Calculated properties

Formula  Symmetry  Theory  Remark  Result
LuY₂La₃O₉  No. 156  GGA-PBEsol  doubtful  harmonic mean of the directional hole effective masses 4.157 mₑ
FeCuNaTeSe  No. 156  GGA-PBEsol  -  volume 21 Å^3/atom